Simulation summary

When orthorhombic Al$_5$Hf (space group Cmmm) is calculated with HSE06 (remark: without LO-TO splitting), the maximum zone-center phonon frequency (no LO-TO splitting) is 325 cm^-1.
When tetragonal YC2 (space group I4/mmm) (-2% uniaxial strain along [110]) is calculated with r2SCAN (remark: without LO-TO splitting), the maximum zone-center phonon frequency (no LO-TO splitting) is 1677 cm^-1.
We ran PET-OMat-S (machine-learned potential) on Nb2In (space group I4/mmm) (remark: without LO-TO splitting) and found that its maximum zone-center phonon frequency (no LO-TO splitting) is 195 cm^-1.
We ran PBEsol on LuSbO4 (space group I41/a) (remark: doubtful: two programs disagree under PBEsol; without LO-TO splitting) and found that its maximum zone-center phonon frequency (no LO-TO splitting) is 711 cm^-1.